DFT results

Boltzmann equation in PBEsol gives CuHgInTe3 (P222_1, No. 17) (temperature: 300) a mean relative phonon linewidth at 300 K (BTE, PBEsol) of 2.81 % and a fraction of lattice thermal conductivity due to wave-like tunneling at 300 K from the Boltzmann transport equation with PBEsol of 8.12 %.